At the GAM level, tetragonal Ta5Ga3 (I4/mcm, no. 140) ((110) plane strained biaxially by +1.6%, remaining dimensions unchanged) shows an electronic DOS in a window of about ±0.4 eV centered on the Fermi energy of 0.617 states/eV per atom.

At the SOGGA level, BaZn2 (Imma) shows an electronic DOS in a window of about ±0.4 eV centered on the Fermi energy of 0.659 states/eV per atom.